r2SCAN meta-GGA predicts that Heusler GaNbNi2 (Fm-3m, #225) has a net spin moment of 0.00 Bohr magnetons per atom.

r2SCAN+rVV10 predicts that hexagonal CuKSe (P6_3/mmc, #194) has a net spin moment of 0.00 Bohr magnetons per atom.

r2SCAN meta-GGA gives Ta8Zn (I4/mmm) a net spin moment of 0.00 Bohr magnetons per atom.

r2SCAN+rVV10 predicts that triclinic OsSi4P4 (P1, #1) has a net spin moment of 0.00 Bohr magnetons per atom.

r2SCAN meta-GGA predicts that TmFe4Ge2 (P42/mnm) (remark: 4f moments left out) has a net spin moment of 1.40 Bohr magnetons per atom.

r2SCAN meta-GGA predicts that Ba4Ir2O9 (P321) (remark: the magnetic order is undecided) has a net spin moment of 0.00 Bohr magnetons per atom.

r2SCAN meta-GGA predicts that tetragonal NbZr4Te4 (I4/m, #87) has a net spin moment of 0.00 Bohr magnetons per atom.

r2SCAN+rVV10 predicts that orthorhombic Bi2Pb4S7 (Cmcm, #63) has a net spin moment of 0.00 Bohr magnetons per atom.

r2SCANh predicts that triclinic V3NaO7 (P1, #1) has a net spin moment of 0.00 Bohr magnetons per atom.

HSE06 hybrid DFT predicts that tetragonal Ba2S3 (I4_1md, #109) has a net spin moment of 0.00 Bohr magnetons per atom.

r2SCAN meta-GGA predicts that orthorhombic Sn6NiBa2 (Amm2, #38) has a net spin moment of 0.00 Bohr magnetons per atom.

r2SCAN meta-GGA predicts that tetragonal Pd5V4 (I4/mmm, #139) has a net spin moment of 0.00 Bohr magnetons per atom.

r2SCAN meta-GGA predicts that monoclinic Ga23Zn24SbO24N24 (Cm, #8) has a net spin moment of 0.00 Bohr magnetons per atom.

r2SCAN+rVV10 gives monoclinic Sn2Li2S3 (C2/m, #12) a net spin moment of 0.00 Bohr magnetons per atom.

r2SCAN meta-GGA predicts that tetragonal Pt4Mn (I4/m, #87) has a net spin moment of 0.00 Bohr magnetons per atom.

HSE06 hybrid DFT predicts that Y15Ag16SbSe32 (P1) has a net spin moment of 0.00 Bohr magnetons per atom.